Simulation summary

Compound & Symmetry & Method & Remark & Enthalpy of formation [eV per atom] & experiment \\
\hline
As1 Br5 Sr4 & C2/m, #12 & PET-MAD-S 1.6 (machine-learned potential) & - & -2.31 & - \\
Fe5PtPdNi & Amm2 & MACE-MPA-0 (machine-learned potential) & - & -0.04 & - \\
Fe7 Pd1 & Pmmm, #47 & PBEsol & - & 0.07 & - \\
Ge3TeS3Se2 & P3m1 & HSE06+D3(BJ) & doubtful: it includes the strain energy of another functional's geometry & -0.20 & - \\
InBi2S4 & Pbam & PBEsol & - & -0.36 & - \\
Bi1 Ge1 K1 & P63mc, #186 & r2SCAN & - & -0.24 & - \\
Al1 B1 In2 Sb4 & Amm2, #38 & PBEsol+D3(BJ) & doubtful: it includes the strain energy of another functional's geometry & 0.25 & - \\
Pt1 Ta2 & I4/mcm, #140 & SOGGA & - & -0.43 & - \\
S1 Sb1 Sc4 Se1 Te1 & P2/m, #10 & BEEF-vdW & doubtful: it includes the strain energy of another functional's geometry & -1.35 & - \\
As2 Ga2 In1 P1 & P3m1, #156 & LDA & doubtful: it includes the strain energy of another functional's geometry & -0.28 & - \\
La1 Ni1 Ti1 & Pnma, #62 & PBEsol & - & -0.14 & - \\
Au2 Sr1 Zn2 & P4/nmm, #129 & MACE-MPA-0 (machine-learned potential) & - & -0.51 & - \\
Cr1 F6 Sr1 & R-3m, #166 & rSCAN & doubtful: it includes the strain energy of another functional's geometry & -3.33 & - \\
Al3 Cu2 Ir1 Pt3 & Pmm2, #25 & SCAN & doubtful: it includes the strain energy of another functional's geometry & -0.32 & - \\
La1 Pd1 & P63/mmc, #194 & BEEF-vdW & - & -0.74 & La1 Pd1 (Cmcm): formation enthalpy = -150 kJ/mol, or -0.79 eV/atom (298 K, high temperature calorimetry) \\
Ba1 Cd1 Ga2 Zn1 & I-4m2, #119 & BLYP & doubtful: it includes the strain energy of another functional's geometry & -0.37 & - \\
Mo1 Se4 W1 & Cmm2, #35 & LDA & doubtful: it includes the strain energy of another functional's geometry & -0.65 & - \\
Ca3Au2AgIn3 & P-62m & PET-OMAD-S (machine-learned potential) & - & -0.60 & - \\
C2 O6 Sr1 Zn1 & R-3, #148 & PBEsol & - & -1.91 & - \\
Al4 Ni3 Ru2 W1 & P4mm, #99 & LDA & doubtful: it includes the strain energy of another functional's geometry & -0.52 & - \\
Bi2 Cl1 In1 S4 & C2/m, #12 & PET-OMAD-S (machine-learned potential) & - & -0.60 & - \\
La3 Mg2 Sn1 & Cmmm, #65 & PBEsol & - & -0.35 & - \\
Be2Si2SbAs3 & C2 & HSE06 & - & -0.21 & - \\
Ir2 Ti1 & Cmcm, #63 & LDA & doubtful: it includes the strain energy of another functional's geometry & -0.59 & - \\
Y4As3Bi & Cmmm & HSE06 & doubtful: it includes the strain energy of another functional's geometry & -1.62 & - \\
Fe1 H1 Sn1 & Pmma, #51 & rVV10 & - & 0.35 & - \\
Cr1 Pt2 & Immm, #71 & LDA & not the ground state; doubtful: it includes the strain energy of another functional's geometry & -0.19 & - \\
Mn1 P2 W1 & P63/mmc, #194 & WC & doubtful: it includes the strain energy of another functional's geometry & -0.55 & - \\
RuGaH6 & R-3 & LDA & doubtful: it includes the strain energy of another functional's geometry & 0.29 & - \\
Zr3NbFe2 & P4/mmm & r2SCAN & - & 0.07 & - \\
S2 Se4 Ti2 V1 & P3m1, #156 & rev-vdW-DF2 & - & -0.98 & - \\
Ge1 Pt1 Si1 & Imma, #74 & TM & doubtful: it includes the strain energy of another functional's geometry & -0.36 & - \\